Simulation summary

compound & case & theory & remark & saddle-point energy relative to the isolated reactants [eV] & ETS − EIS, with the adsorbed state as initial state (IS) [eV] & change in transition-state energy on inhibition, inhibited minus uninhibited, most favourable site on each surface [eV] & energy of the adsorbed products relative to the separated reactants [eV] \\
\hline
model SiOCH: methylated a-SiO2, 2.8 Si-CH3 nm⁻², 1.4 OH nm⁻² & reaction C-H* + RuO4 → C-(RuO4·H)* at a full inhibitor layer of pivalic acid (bound by tBuCOOH + OH* → C5H9O2* + H2O; 0.7 per nm²), 1.45 nm² periodic slab model & rev-vdW-DF2//r2SCAN+rVV10 & not checked against measurements; one patch of a glass that a learned potential made; the slab may have a lower form & 0.96 & 1.42 & 0.13 & -0.53 \\